DFT results

r²SCAN+rVV10 gives Cu2HgSiTe2Se2 (C2, monoclinic) a formation energy of -0.2 eV atom⁻¹. r²SCAN+rVV10 predicts that the (21-3) LiAlGe6 surface (P-1, triclinic) has a surface energy σ of 1.1 J/m^2. DFT-r2SCAN gives WCo6Ga (Fm-3m, cubic) a volume of 12 Å3/atom. r²SCAN+rVV10 predicts that LiBi3S5 (C2/m, monoclinic) has a static dielectric constant ε_0 of 108. AMSET, without screening, in r²SCAN with spin-orbit coupling predicts that KBaYWO6 (F-43m, cubic) (temperature: 900, carriers: electrons, doping: 19) has an AMSET-calculated electron mobility μ_e at 900 K of 3 cm²/(V s), an AMSET-predicted Seebeck coefficient α at 900 K for 10¹⁹ cm⁻³ electron doping of -542 uV/K and an AMSET-calculated power factor (PF) at 900 K, maximised over electron concentration of 9.1 μW/(cm K²). r²SCAN+rVV10 gives HgSnS (P2_1/m, monoclinic) a volume of 27 Å3/atom. DFT-r2SCAN gives the (10-10) Ir2B surface (P6_3/mmc, hexagonal) a surface energy σ of 2.1 J/m^2. DFT-r2SCAN predicts that cubic SrCuO3 has a formation energy of -1.5 eV atom⁻¹. r²SCAN+rVV10 predicts that alpha-selenium(IV) oxide has a shear modulus G of 15 GPa and a Young modulus of 38 GPa. DFT-r2SCAN gives Pr2FeAlN4 (P2_1/m, monoclinic) (remark: 4f moments left out) a magnetic moment per atom of 0.0 μ_B/atom. r²SCAN+U gives KBaFeWO5F (C2) a formation energy of -2.5 eV atom⁻¹. r²SCAN+U gives PtWO4 (Cmmm, orthorhombic) a volume of 15 Å3/atom. r²SCAN, harmonic gives Ge5P6 (C2/m, monoclinic) a lowest zone-center optical phonon frequency from r2SCAN (imaginary modes shown as negative) of 35 cm^-1, a max. phonon frequency at q = 0 (r2SCAN, without NAC) of 432 cm^-1, a lowest r2SCAN phonon frequency at zone-boundary points q = G/2 (negative if imaginary) of -3 cm^-1 and a r²SCAN maximum phonon frequency ω_max of 432 cm^-1. r²SCANh predicts that BaZnOS (barium zinc oxysulfide) (Cmcm, orthorhombic) has a formation energy of -2.1 eV atom⁻¹. r²SCAN+rVV10 predicts that Ta2Ru4CdSn (I41/amd) has a shear modulus G of 123 GPa and a Young modulus of 316 GPa. DFT-r2SCAN gives the (001) CaPt3O6 surface (Immm, orthorhombic) a vacuum work function of 5.5 eV. DFT-HSE06 gives InGa3O6 (Cm, monoclinic) a calculated E_gap of 3.7 eV. Experiment gives (In0.25Ga0.75)2O3 (alloy) a band gap of 4.55 eV (film). DFT-r2SCAN predicts that the (110) Pd2TiO6 surface (P4_2/mnm, tetragonal) has a vacuum work function of 7.3 eV. HSE06+D3 predicts that Al2TeS4 (I4/m, tetragonal) has a formation energy of -0.8 eV atom⁻¹. HSE06, on the structure from r²SCAN+rVV10, of the electrons alone, at long wavelengths predicts that Zr3SeS5 (P31m) has a n_HSE06 of 2.769 and a Δn (HSE06) of 0.775. DFT-r2SCAN gives La2ThH6 (I4/mmm, tetragonal) a calculated density of 6.53 g/cm3, an energy relative to competing phases of 1 meV per atom, a cohesion energy of 3.79 eV atom⁻¹ and a N(E_F) of 0.25 per eV per atom. r²SCAN+rVV10 gives Cu2HgGeTe3S (Cm, monoclinic) a bulk modulus B_0 of 59 GPa. r²SCAN+rVV10 predicts that RbNbS2 (P6_3/mmc, hexagonal) has a shear modulus G of 50 GPa and a Young modulus of 124 GPa. r²SCAN's bands fitted to HSE06's (with spin-orbit coupling) gives Tl2InGaTe4 (P4/nbm) an E_g of the adopted band structure in HSE06 with spin-orbit interaction of 0.80 eV.